## Ti on Si's site near the interface of SiO2 on Si3N4, 1.1 Å into the amorphous SiO2 from interface 2, at a site bonded to 1 N + 3 O
r²SCAN results
remark: one site in one model; shallow levels aren't counted
stable charge state at the a-Si$_3$N$_4$ VBM: 0.00 e
q(E$_F$ = E$_{CBM}$), a-Si$_3$N$_4$: -1 e